Simulation summary

Task: estimate the r²SCAN on HSE06 geometries result for osmium replacing aluminum in corundum (aluminum(III) oxide) (charge 0, spin 1/2, about C3 symmetry, nucleus: Al with 6 O at 1.84 to 2.03 Å, 2.69 Å from the atom with the most spin) (remark: the isotropic part lacks core polarization).
Answer: isotropic ²⁷Al hyperfine coupling a -1.56 MHz and axial ²⁷Al hyperfine coupling b (A∥ = a + 2b) 0.70 MHz

Q: What does transition-state theory on r²SCAN+rVV10 give for the etch step (*Ge)GeH3 + H2O(g) → *GeH + GeH3(OH)(g) (H2O breaking the last Ge-Ge back bond) on Ge(111):H (1 H per top Ge) (supercell cross-section 1.25 nm²) (remark: this method missed its lab check on barriers)?
A: The log10 of the rate of crossing the barrier in s⁻¹ (from the gas at 1 Torr, per free site, 25 °C) is -23.5, the log10 of the rate of crossing the barrier in s⁻¹ (from the gas at 1 Torr, per free site, 250 °C) is -12.7, the log10 of the rate of crossing the barrier in s⁻¹ (from the gas at 1 Torr, per free site, 600 °C) is -6.9 and the log10 of the rate constant of crossing the barrier in s⁻¹ (from the adsorbed state, 25 °C) is -15.6.

Task: estimate the r²SCAN result for one extra Sn atom in TaSi2 (tantalum disilicide) (P6222) (on a Si site, having kicked out the Si atom).
Answer: magnetic moment of Sn 0 μB, relaxation volume 27.0 Å³, shortest Sn-Si distance 2.66 Å and shortest Sn-Ta distance 2.71 Å

Task: estimate the r²SCAN result for an O atom (bonded to 1 Ga and 2 Zn; 2.62 Å from the defect) at an O vacancy holding one H (charge -1; as H on metal; the missing O was bonded to 2 Ga and 1 Zn; nearest metals Ga at 1.2 Å, Ga at 1.7 Å, Zn at 2.7 Å, Ga at 3.5 Å and Zn at 3.6 Å) in amorphous oxide of Ga and Zn in the atomic ratio 1:1 (remark: such values missed their lab check; a learned potential made the glass; metals trap two of the electrons; the sign means little, as η is near 1).
Answer: quadrupole coupling C_Q of ¹⁷O 4.98 MHz and field-gradient asymmetry η 0.96

Q: What does harmonic transition-state theory on optB88-vdW//rev-vdW-DF2 give for the elementary step CH3C(CH)OH* → CH3C(CH)O* + H* on the Al/Cu-terminated η2-CuAl(001) surface, with cell axes ordered b < c < a (remark: the same calculation in rev-vdW-DF2 missed its lab check on barriers)?
A: The log10 of the forward rate constant in s⁻¹ (200 °C) is 10.7, the log10 of the forward rate constant in s⁻¹ (300 °C) is 11.2, the log10 of the forward rate constant in s⁻¹ (400 °C) is 11.5 and the log10 of the backward rate constant in s⁻¹ (300 °C, per site at unit coverages) is 0.2.

Task: estimate the RPBE at r²SCAN's lattice result for silicon replacing yttrium next to interstitial oxygen in cubic yttrium sesquioxide (charge -1, C1 symmetry, local vibrational mode: the 2nd highest of 5 found about its light atoms) (remark: its lab check passed, but had no case like this).
Answer: harmonic wavenumber 866 cm-1

Task: estimate the r²SCAN ΔSCF on r²SCAN+rVV10 geometries result for a C atom (in C12H30N3Ti; bonded to 3 H and C; one of 6 alike) of the adsorbed product of the step O-H* + Ti(NEt2)4 → O-Ti(NEt2)3* + HNEt2 on hydroxylated anatase TiO2(001) surface (4.7 terminal OH/nm²) (θ = 0.78 nm⁻²) (remark: its lab check passed, but had no case like this; the real surface's full reconstruction is left out; the product may have lower forms).
Answer: core-level C 1s binding energy (from the vacuum level of the adsorbate-free surface, calibrated to one measured line) 289.77 eV

Q: What does r²SCAN+rVV10 give for the band of the skeletal bend at Ti bonded to three N and three Ru (one mode per cell) at the reacting site after the step Ti(NMe2)4 → Ti(NMe2)3* + NMe2* on clean Ru(0001) (supercell cross-section 1.0 nm²) (remark: the product may have lower forms)?
A: The share of the named motion in the band is 22 %.

Task: estimate the ωB97X-D3(BJ) result for gaseous W(CO)4(thf)⁺ (doublet, cation of: tetracarbonyl(tetrahydrofuran)tungsten).
Answer: Hirshfeld charge on the W atom 0.31 e, least positive Hirshfeld charge on one carbonyl ligand 0.06 e, most positive Hirshfeld charge on one carbonyl ligand 0.07 e, Hirshfeld charge on the tetrahydrofuran ligand 0.43 e, Hirshfeld spin population on the W atom 0.62 and lowest Hirshfeld spin population on one carbonyl ligand 0.01

Q: What does r²SCAN give for GaAs (F-43m) with Sn on 3.12% of the As sites (6.9×10²⁰ cm⁻³) (periodic array of neutral dopants, at the undoped r2SCAN lattice) (remark: not checked against measurements)?
A: The change from spin-orbit coupling in the Fermi level's depth in the band (undoped host with as many holes in rigid bands) is 0.097 eV.

Q: What does binary-encounter-Bethe (BEB) theory on G0W0 levels//ωB97X-D3(BJ) give for gaseous PH2(OtBu) (name: (tert-butoxy)phosphine) (remark: not checked against measurements)?
A: The electron-impact ionization rate coefficient (Maxwellian electrons, kT = 2 eV) is 3.6e-16 m³/s, the electron-impact ionization rate coefficient (Maxwellian electrons, kT = 3 eV) is 3.1e-15 m³/s, the electron-impact ionization rate coefficient (Maxwellian electrons, kT = 5 eV) is 2.1e-14 m³/s and the electron-impact ionization rate coefficient (Maxwellian electrons, kT = 10 eV) is 1.2e-13 m³/s.

Task: estimate the r²SCAN+rVV10 result for a C atom (bonded to 3 H and C) of intact adsorbed EtSH on clean Pd(111) (θ = 0.95 nm⁻²).
Answer: shortest bond length C-H 1.09 Å, longest bond length C-H 1.10 Å, bond length C-C 1.51 Å and height above the adsorbate-free surface's top heavy atom 3.4 Å

Q: What does r²SCAN ΔSCF give for carbon replacing phosphorus next to carbon replacing phosphorus in zinc blende indium monophosphide (F-43m) (charge +2, atom: C with 1 C at 1.26 Å and 3 In at 2.35 to 2.53 Å, part of the defect) (remark: such values missed their lab check; one k-point can split like atoms by about 0.3 eV)?
A: The core-level C 1s binding-energy shift (relative to C on P's site at charge -1) is 2.03 eV, the initial-state part of the C 1s shift (relative to C on P's site at charge -1) is 1.08 eV and the final-state (screening) part of the C 1s shift (relative to C on P's site at charge -1) is 0.95 eV.

Q: What does GGA-PBEsol give for lead solute at the Σ9 (114)[1-10] coincidence-site-lattice symmetric tilt boundary in bcc molybdenum (1 solute atom per 0.84 nm²) (remark: only its sign in r2SCAN was checked against measurements)?
A: The Rice-Wang change in the work of separation per solute atom (negative if embrittling) (solute left where the cleavage finds it) is -1.74 eV.

Q: What does PBEsol ΔSCF on r²SCAN+rVV10 geometries give for a surface Ir atom (bonded to H and 9 Ir; level with the adsorbate-free surface's top heavy atom; one of 2 alike) beside reacted dicobalt hexacarbonyl tert-butylacetylene (split into C10H9Co2O4 (on Ir), 2 × CO (on Ir) and H (on Ir)) on clean Ir(111) (θ = 0.63 nm⁻²) (remark: its lab check passed, but had no case like this; other products may be lower)?
A: The core-level Ir 4f7/2 binding energy (from the Fermi level, calibrated to one measured line) is 60.35 eV and the core-level Ir 4f7/2 binding-energy shift (relative to the substrate's own line) is -0.45 eV.

Task: estimate the r²SCAN result for an In atom (bonded to 5 O; to 4 O without the defect; 3.97 Å from the defect) at an O vacancy with one H 4.4 Å away (charge +1; as H on metal; the missing O was bonded to 1 In and 2 Ga; the metals nearest to the vacant site are Ga at 2.1 Å, Ga at 2.5 Å, In at 2.7 Å, In at 3.1 Å and Ga at 3.2 Å) in amorphous oxide of In and Ga in the atomic ratio 2:1 (remark: such values missed their lab check, which had only other elements; a learned potential made the glass).
Answer: quadrupole coupling C_Q of ¹¹⁵In -339 MHz and field-gradient asymmetry η 0.51

Q: What does r²SCAN+rVV10 give for the etch step (*NH)2(*O)Si(OH) + HCl(g) → (*NH)2(*O)SiCl + H2O(g) (HCl replacing OH) on amorphous Si2N2O with 1.7 NH2, 3.4 OH and 3.4 NH per nm² (at the Si that starts bonded to O at 1.62, O at 1.66, N at 1.70 and N at 1.73 Å, whose 1.62 Å bond breaks, 1.18 nm² cell) (remark: not checked against measurements; its edge-sharing tetrahedra may be unusually reactive; one patch of a glass that a learned potential made; one site of one small amorphous model; the surface is metastable, as it has a lower form)?
A: The reaction energy (from the separated reactants to the separated products) is 0.24 eV, the reaction energy (from the separated reactants to the adsorbed products, before desorption) is -0.21 eV and the desorption energy of the gaseous product is 0.45 eV.

Task: estimate the optB88-vdW//rev-vdW-DF2 result for CH3CHCH2 on Si/Ti-terminated Ti5Si3(0001) (remark: the same calculation in rev-vdW-DF2 missed its lab check on binding energies; the program warned about an electronic state).
Answer: harmonic free energy of adsorption at 10 Pa (200 °C) -0.53 eV, harmonic free energy of adsorption at 10 Pa (300 °C) -0.26 eV and harmonic free energy of adsorption at 10 Pa (400 °C) 0.01 eV

Task: estimate the r²SCAN result for an O atom (bonded to 3 Ga; 2.98 Å from the defect) at interstitial H (charge +1; as a hydroxyl; nearest metals Ga at 2.5 Å, Ga at 2.6 Å, Ga at 2.8 Å, Ga at 2.9 Å and In at 3.1 Å) in amorphous oxide of In and Ga in the atomic ratio 1:2 (remark: such values missed their lab check; a learned potential made the glass; includes a lasting rearrangement of the glass).
Answer: quadrupole coupling C_Q of ¹⁷O 5.11 MHz and field-gradient asymmetry η 0.40

Q: What does HSE06 + one-dimensional multiphonon theory give for titanium replacing silicon next to a nitrogen monovacancy in β-trisilicon tetranitride (on N bonded to 3 Si at 1.73 Å on average, magnetization 0 μB per cell at charge +3 and 1 μB per cell at charge +2, not the lowest-energy form at charge +2) (remark: it has rearranged away from the named sites; one charge is never the lowest (negative U); the repulsion is overstated; such values missed their lab check badly, and real capture can be far faster)?
A: The direct multiphonon capture cross-section at 300 K (hole capture at charge +2) is 2.8e-24 cm², the direct multiphonon capture cross-section at 450 K (hole capture at charge +2) is 3.4e-23 cm², the direct multiphonon capture coefficient at 300 K (hole capture at charge +2) is 3.3e-17 cm³/s and the activation energy of the capture cross-section near 300 K (hole capture at charge +2) is 0.17 eV.

Task: estimate the r²SCAN+rVV10 result for wurtzite Zn0.67Mg0.33O with Be on 4.17% of the cation sites (stress-free, one quasi-random Zn30Mg16Be2O48 cell, lowest unconstrained path found for polarization reversal in 48 formula units) (remark: not checked against measurements).
Answer: switching barrier 55.6 meV per formula unit

Q: What does r²SCAN give for a Zn atom (bonded to 4 O; 3.30 Å from the defect) at an O vacancy (charge +2; the missing O was bonded to 2 Ga and 1 Zn; nearest metals Zn at 2.2 Å, Ga at 2.4 Å, Ga at 2.9 Å, Zn at 3.3 Å and Ga at 3.3 Å) in amorphous oxide of Ga and Zn in the atomic ratio 5:1 (remark: such values missed their lab check; a learned potential made the glass; includes a lasting rearrangement of the glass)?
A: The quadrupole coupling C_Q of ⁶⁷Zn is 34.0 MHz and the field-gradient asymmetry η is 0.60.

Task: estimate the r²SCAN molecular dynamics result for one impact of a neutral 5 eV H atom on free monolayer of h-BN (incident along the normal, aimed at a point 0.1 Å from the highest B atom, on a line that passes 0.10 Å from B at the top and 1.38 Å from N at the top, slab at 0 K, depths below the host's highest atom, negative above it) (remark: one trajectory, not a mean).
Answer: depth of the projectile (at 12.7 fs) -2.00 Å and depth of the projectile (at 14.9 fs) -2.63 Å

Q: What does RPBE on rescaled r²SCAN geometries give for the Mn_Cu-B_i pair in Cu (copper) (Fm-3m) (supercell size: 108 sites) (remark: not checked against measurements; the lone B has another site of nearly the same energy)?
A: The binding energy (of the most stable configuration found, positive if they attract) is 0.119 eV.

Task: estimate the r²SCAN+rVV10//rev-vdW-DF2 result for the reaction Al(Me-amd)I2* → Al(Me-amd)I* + I* on Al-terminated NiAl(100) (Me-amd: N,N'-dimethylacetamidinate) (remark: the same calculation in rev-vdW-DF2 missed its lab check; close to its periodic image, so may depend on the cell's size; no saddle was found on the path).
Answer: energy of the proposed path's top relative to the gas-phase reactant -3.65 eV

Q: What does RPBE on r²SCAN geometries give for an additional titanium atom in the amorphous NbN matrix (relaxation started from the biggest holes in the network, averaged over sites) (remark: the same calculation in r2SCAN missed its lab check; a learned potential made the glass; some hops end in hardly any well; an estimate, as the glass settled further at some sites; the glass settled further at some sites; single hops understate the barrier to diffusion)?
A: The solution energy at the easiest hop's saddle (against bulk Ti) is 0.22 eV.

Q: What does r²SCAN+rVV10 give for the band of the bend of OH bonded to two Zn (one mode per cell) at the reacting site after the step O-H* + O-MoO2Cl* → (O)2MoO2* + HCl (earlier: MoO2Cl2 binds at O-H and loses Cl as HCl) on amorphous InGaZnO4 surface model (OH coverage = 6.9 nm⁻²) (supercell cross-section 1.2 nm²) (remark: not checked against measurements; one small patch, and a learned potential made the glass; the product may have lower forms)?
A: The infrared intensity (per cell, field normal to the surface) is 5.2 km/mol.

Q: What does LAK with a full core hole on r²SCAN geometries give for an O atom (neighbours In at 2.15 Å (which has 6 O), In at 2.19 Å (6 O), In at 2.24 Å (6 O), In at 2.56 Å (6 O)) in amorphous oxide with a metal composition of In:Ga:Zn = 3:2:1 (quenched sample no. 3, free of defects, convolved with a 1 eV broadening function, energies calibrated on the observed peak of ZnO) (remark: such values missed their lab check; a learned potential made the glass)?
A: The onset of the O K-edge absorption (where the cross-section reaches 0.25 Mb) is 531.14 eV, the centroid of the O K-edge absorption (over 528 to 548 eV) is 538.06 eV, the peak energy of the O K-edge absorption (1st of 2 peaks) is 533.0 eV and the peak energy of the O K-edge absorption (2nd of 2 peaks) is 537.9 eV.

Task: estimate the B3LYP-D4/C-PCM result for the intermediate of wet-chemical oxidation of the Si-Si bond of the Si cluster model Si(OH)3-SiH2SiH3 by aqueous H2O2 (3 further explicit waters, etchant at 1 mol/L, multistep oxidation; at this point: adduct).
Answer: Si-Si distance (bond to the leaving group) 2.371 Å

Q: What does r²SCAN+rVV10//rev-vdW-DF2 give for CH* on C-precovered Rh(211), 5.6 C nm⁻² (cell cross-section 1.07 nm^2) (remark: the same calculation in rev-vdW-DF2 missed its lab check on clean surfaces; the layer rearranges into a lower form than its reference; the slab's lower magnetic state isn't used)?
A: The formation energy (against CH4(g) and H2(g)) is 0.75 eV and the change in adsorption energy from the clean surface (positive if weaker) is 0.25 eV.

Q: What does HSE give for near-interfacial O_i defect in an a-HfO2/a-InGa3Zn2O8 stack (charge-dependent bonding (0: 2 Hf + 1 O, -2: 5 Hf), 4.1 Å within a-HfO2 from interface 2) (remark: one site in one model; its depth differs with its charge)?
A: The net spin moment (charge state -2) is 0.00 μB, the length of the O atom's shortest bond, to Hf (charge state -2) is 2.119 Å and the intrinsic atomic orbital (IAO) charge of the O atom (charge state -2) is -0.79 e.

Task: estimate the ωB97M-V//ωB97X-D3(BJ) result for gas-phase abstraction from SiH(CH3)3 by CH3 to form SiH(CH2)(CH3)2 and CH4 (remark: this method missed its lab check on activation energies).
Answer: activation enthalpy at 298 K (from separated reactants, doublet path) 51.2 kJ/mol